Simulation summary

Compound  Symmetry  Method  Difference between the lowest direct and fundamental band gaps (E_dir − Eg) in DD-r2SCANH [eV]
NaGaTe2  Fdd2  DD-r2SCANH with spin-orbit coupling  0.07
BrCl₅Cs₂  P2₁/m  DD-r2SCANH with spin-orbit coupling  0.03
AtBiO  P4/nmm  DD-r2SCANH with spin-orbit coupling  0.05
LiSbO3  Pnna  DD-r2SCANH with spin-orbit coupling  0.00
B₂Mo₂Se₅Te  P3m1  DD-r2SCANH with spin-orbit coupling  0.63
Ba2ZnN2  I4/mmm  DD-r2SCANH with spin-orbit coupling  0.08
Al₃B₄InO₁₂  R32  DD-r2SCANH with spin-orbit coupling  0.08
Ruddlesden-Popper Sr2TiO4  I4/mmm  DD-r2SCANH with spin-orbit coupling  0.15
KNaMg2As2  P4mm  DD-r2SCANH with spin-orbit coupling  0.00
tetragonal scheelite BiO₄V  I4₁/a  DD-r2SCANH with spin-orbit coupling  0.08
AgNa₅S₆Sb₂  Pm  DD-r2SCANH with spin-orbit coupling  0.03
F₃La  Pmmn  DD-r2SCANH with spin-orbit coupling  0.33
AcBr₂F  P6₃/mmc  DD-r2SCANH with spin-orbit coupling  0.00
AuLiTe  Cmcm  DD-r2SCANH with spin-orbit coupling  0.83
HK₂NbO₄  Cm  DD-r2SCANH with spin-orbit coupling  0.80
Al₂MgSi₂  I-42d  DD-r2SCANH  0.21
MoO₁₀P₂Ti  C2/c  DD-r2SCANH with spin-orbit coupling  0.08
CaFe2O4-type BaLa₂O₄  -  DD-r2SCANH with spin-orbit coupling  0.12
Br₂Cl₂S  Pmmn  DD-r2SCANH with spin-orbit coupling  0.00
Cd₄MgSe₅  I-4  DD-r2SCANH with spin-orbit coupling  0.00
CdHgSe₄Si  I-4  DD-r2SCANH with spin-orbit coupling  0.03
Al₂Ga₃P₃S₃  Pmm2  DD-r2SCANH with spin-orbit coupling  0.08
Cl₆GeK₂  I4/m  DD-r2SCANH with spin-orbit coupling  0.00
O₃PaTl  Pm-3m  DD-r2SCANH with spin-orbit coupling  0.17
BaCa(CO3)2  R32  DD-r2SCANH with spin-orbit coupling  0.00
KTaO3  Pm-3m  DD-r2SCANH with spin-orbit coupling  0.57
B₇Ca₉F₂Li₅O₂₁  P1  DD-r2SCANH  0.00
C₃CdHfN₆  P-6c2  DD-r2SCANH with spin-orbit coupling  0.10
BeCa₂I₆  Cm  DD-r2SCANH with spin-orbit coupling  0.17
BeIn₂MgTe₅  P1  DD-r2SCANH with spin-orbit coupling  0.00
Cl₄MgTl₂  I4/mmm  DD-r2SCANH with spin-orbit coupling  0.14
monoclinic Br₆K₂Te  P2₁/c  DD-r2SCANH with spin-orbit coupling  0.15